DFT results

Task: estimate the DD-RSH-CAM result for the Cr$_\text{i}$ defect in 2H-MoSe$_2$.
Answer: nearest-neighbor Cr-Se distance (charge state +2) 2.55 angstrom, nearest-neighbor Cr-Se distance (charge state +1) 2.59 angstrom and nearest-neighbor Cr-Se distance (charge state 0) 2.59 angstrom

Task: estimate the DFT-HSE06 result for the Cr$_\text{Zn}$ defect in MgZn$_7$Se$_8$ in #216 (ordered compound, not a random alloy, Wyckoff site 4b, 4 × Se at d$_{avg}$ = 2.47 Å).
Answer: nearest-neighbor Cr-Se distance (charge state +1) 2.43 angstrom, Δr(Cr) from the lattice site, q = +1 0.06 angstrom, nearest-neighbor Cr-Se distance (charge state 0) 2.49 angstrom, Δr(Cr) from the lattice site, q = 0 0.02 angstrom, nearest-neighbor Cr-Se distance (charge state -1) 2.55 angstrom and Δr(Cr) from the lattice site, q = -1 0.00 angstrom